DFT results

bismuth(III) telluride (Bi2Te3), freestanding sheet by HSE06@PBE -> theoretical band gap 1.4 eV
VCrH (Cm), +4.5% biaxial strain in the (001) plane by SCAN -> theoretical band gap 0.0 eV
HfZrAs4 (Pmn21), +1.5% biaxial strain in the (100) plane by revPBE -> theoretical band gap 0.0 eV
GeSnO4 (P21) by PBE0 -> theoretical band gap 4.8 eV